Computed values

Within r2SCAN, the Σ3 (111)[11̄0] symmetric tilt CSL boundary in CsCl-type NiAl with Ni substituted by Si (most energetically favourable site, 1 impurity atom per 0.57 nm²) is found to have a shortest Si-Ni distance from the solute of 2.19 Å, a shortest Si-Al distance from the solute of 2.52 Å, a Bader charge of the Si solute of -1.30 e and a Voronoi volume of the Si solute of 12.7 Å³.